compound  symmetry  case  functional  remark  planar fault energy [mJ/m²]
ZnS  F-43m  antiphase boundary on (112), after sliding sideways from the ideal structure, mean of two inequivalent boundaries  r²SCAN  not checked against measurements; the two boundaries charge each other, so it depends on their spacing  2569